Computed values

- monoclinic CdCu4MgSe8Si2 [Pm], (001) biaxial strain, ε∥ = +2%, ε⊥ = 0: DFT-PBEsol average nearest-neighbour interatomic distance 2.386 angstrom, shortest bond length from Cd to its first coordination sphere 2.650 angstrom, maximum distance from Cd to its first-shell neighbors 2.707 angstrom
- orthorhombic O4TaTi [Cmmm], lattice fixed to that of TiVO4: DFT-PBEsol average nearest-neighbour interatomic distance 1.912 angstrom, average distance from the Ta site to its 6 nearest neighbors 1.966 angstrom
- trigonal H2O6Sb2Ti [P-3m1], lattice fixed to that of H2Sb2ZrO6: PBE+D3(BJ) average nearest-neighbour interatomic distance 1.825 angstrom, average distance from the Ti site to its 6 nearest neighbors 1.980 angstrom
- Na2TaNO6 [R32], on the lattice of Na2VNO6: DFT-PBEsol average nearest-neighbour interatomic distance 1.674 angstrom, average distance from the Ta site to its 3 nearest neighbors 1.803 angstrom
- ScPb3B3 [R3m], on the lattice of ScGa3B3: DFT-PBEsol average nearest-neighbour interatomic distance 1.838 angstrom, average distance from the Pb site to its 3 nearest neighbors 2.397 angstrom
- orthorhombic Ge3SSe3Sn [Pmm2], uniaxial ε_[001] = +1.5%, ε⊥ = 0: DFT-PBEsol average nearest-neighbour interatomic distance 2.665 angstrom, shortest bond length from Se to its first coordination sphere 2.630 angstrom, maximum distance from Se to its first-shell neighbors 3.132 angstrom
- SnPtS4 [C2/m], on the lattice of SnPtSe4: PBE+D3(BJ) average nearest-neighbour interatomic distance 2.468 angstrom, average distance from the S site to its 3 nearest neighbors 2.544 angstrom
- trigonal AgCoCuIr [P3m1], lattice fixed to that of RuIrAgCu: DFT-PBE average nearest-neighbour interatomic distance 2.618 angstrom, average distance from the Co site to its 12 nearest neighbors 2.661 angstrom
- BiGeSbSe4, two-dimensional (2D) nanosheet: DFT-PBE average nearest-neighbour interatomic distance 2.728 angstrom, geometric thickness (center to center of the outermost atoms) 10.34 angstrom, length of lattice vector a 4.090 angstrom, b lattice parameter 7.184 angstrom, Se-site bond distance averaged over the first neighbor shell 2.941 angstrom
- trigonal CSi7 [P3m1], lattice fixed to that of Ge7C: DFT-r2SCAN average nearest-neighbour interatomic distance 2.269 angstrom, Si-site bond distance averaged over the first neighbor shell 2.375 angstrom
- Zr6AlSiC4 [P-6m2], on the lattice of Ti6AlSiC4: DFT-PBEsol average nearest-neighbour interatomic distance 2.227 angstrom, Zr-site bond distance averaged over the first neighbor shell 2.168 angstrom
- cubic O6Sr2TiZr [Fm-3m], (111) biaxial strain, ε∥ = +2%, ε⊥ = 0: DFT-r2SCAN average nearest-neighbour interatomic distance 2.168 angstrom, shortest bond length from O to its first coordination sphere 1.983 angstrom, maximum distance from O to its first-shell neighbors 2.100 angstrom
- rhombohedral Cd5SeTe4 [R3m], (0001) biaxial strain, ε∥ = -3.6%, ε⊥ = 0: DFT-PBEsol average nearest-neighbour interatomic distance 2.694 angstrom, shortest bond length from Cd to its first coordination sphere 2.588 angstrom, maximum distance from Cd to its first-shell neighbors 2.760 angstrom
- rhombohedral Ag2ClF [R-3m], lattice fixed to that of Ag2FBr: DFT-PBE average nearest-neighbour interatomic distance 2.658 angstrom, average distance from the Cl site to its 6 nearest neighbors 2.825 angstrom
- Cl2P2SnZr, two-dimensional (2D) nanosheet, lattice fixed to that of ZrTiP2Cl2: DFT-r2SCAN average nearest-neighbour interatomic distance 2.406 angstrom, geometric thickness (center to center of the outermost atoms) 3.946 angstrom, average distance from the Sn site to its 6 nearest neighbors 3.186 angstrom
- monoclinic N3NbTaZr [C2/c], uniaxial ε_[001] = +1%, ε⊥ = 0: DFT-PBE average nearest-neighbour interatomic distance 2.201 angstrom, shortest bond length from Nb to its first coordination sphere 2.235 angstrom, maximum distance from Nb to its first-shell neighbors 2.337 angstrom
- titanium disulfide (TiS2), two-dimensional (2D) nanosheet: DFT-r2SCAN average nearest-neighbour interatomic distance 2.425 angstrom, geometric thickness (center to center of the outermost atoms) 2.809 angstrom, length of lattice vector a 3.425 angstrom, average distance from the Ti site to its 6 nearest neighbors 2.425 angstrom
- rhombohedral HfMo4N6Zr [R3], (0001) biaxial strain, ε∥ = +1.6%, ε⊥ = 0: DFT-PBE average nearest-neighbour interatomic distance 2.226 angstrom, shortest bond length from Mo to its first coordination sphere 2.213 angstrom, maximum distance from Mo to its first-shell neighbors 2.271 angstrom
- orthorhombic Ba2O9SrTi3 [Amm2], (001) in-plane biaxial strain of -1.6%: DFT-PBEsol (remark: doubtful: the cell may not be fully relaxed) average nearest-neighbour interatomic distance 2.062 angstrom, shortest bond length from Ti to its first coordination sphere 1.872 angstrom, maximum distance from Ti to its first-shell neighbors 2.104 angstrom
- monoclinic GeO7SiY2 [Cm], uniaxial ε_[001] = +2%, ε⊥ = 0: DFT-PBEsol average nearest-neighbour interatomic distance 1.790 angstrom, shortest bond length from Y to its first coordination sphere 2.214 angstrom, maximum distance from Y to its first-shell neighbors 2.339 angstrom
- SiWO5 [Pm], +1.5% biaxial strain in the (001) plane, other dimensions held: DFT-PBEsol average nearest-neighbour interatomic distance 1.743 angstrom, shortest bond length from O to its first coordination sphere 1.663 angstrom, maximum distance from O to its first-shell neighbors 1.891 angstrom
- orthorhombic Al9NiTaTi [Fmm2], lattice fixed to that of TiTaNbAl9: DFT-PBE average nearest-neighbour interatomic distance 2.668 angstrom, average distance from the Ni site to its 12 nearest neighbors 2.830 angstrom
- orthorhombic CaO6Ru2Sr [Amm2], uniaxial ε_[001] = +1.6%, ε⊥ = 0: DFT-PBEsol average nearest-neighbour interatomic distance 2.075 angstrom, shortest bond length from O to its first coordination sphere 1.940 angstrom, maximum distance from O to its first-shell neighbors 2.034 angstrom
- tetragonal HfO8Ti2Zr [P422], uniaxial ε_[110] = -4.5%, ε⊥ = 0: DFT-r2SCAN average nearest-neighbour interatomic distance 1.904 angstrom, shortest bond length from O to its first coordination sphere 1.856 angstrom, maximum distance from O to its first-shell neighbors 1.863 angstrom